Mn5Ga2Si in Cmcm, (201) surface; DFT (r2SCAN); surface energy σ: 1.63 J/m²
YCo4B in P6/mmm, (0001) surface; DFT (r2SCAN); surface energy σ: 2.12 J/m²
trigonal dicalcium germanate (Ca2GeO4) in No. 164, (11-22)-oriented surface; DFT (r2SCAN); surface energy σ: 1.13 J/m²
tetragonal In3IrSc4(001) in No. 123; r2SCAN+rVV10; surface energy σ: 1.57 J/m²
triclinic NbTbEuCaO6(010) in No. 2; DFT (r2SCAN); surface energy σ: 1.25 J/m²
cubic DySrBaSbO6(210) in No. 216; DFT (r2SCAN); surface energy σ: 1.47 J/m²
orthorhombic CuNa3O2(001) in No. 72; DFT (r2SCAN); surface energy σ: 0.63 J/m²
tetragonal ordered Mg0.5Hg0.25Zn0.25Se(114) in No. 121; DFT (r2SCAN); surface energy σ: 0.52 J/m²
rhombohedral SnLa2Te(10-14) in No. 166; DFT (r2SCAN); surface energy σ: 0.54 J/m²
monoclinic ZrNa2TeO6(001) in No. 14; DFT (r2SCAN); surface energy σ: 1.31 J/m²
orthorhombic Au11Sr3(123) in No. 71; DFT (r2SCAN); surface energy σ: 0.68 J/m²
monoclinic SnIn2(310) in No. 12; r2SCAN+rVV10 (remark: perhaps lowered by a distortion); surface energy σ: 0.43 J/m²